Simulation summary

| Compound | Space group | Theory | Result |
|---|---|---|---|
| Ba₂Al₃InSe₄Te₄ | Pm | PET-MAD-S 1.6 (machine-learned potential) | formation energy -1.25 eV per atom |
| KCd₂InTe₃Se | Cm | DFT (PBEsol) | volume 33.8 Å³ per atom |
| ScInO₃ | Pna2₁ | DFT (PBEsol) | bulk modulus 181 GPa |
| NaLiSn2Cl6 | R3 | hybrid DFT (HSE06) | bulk modulus 8 GPa |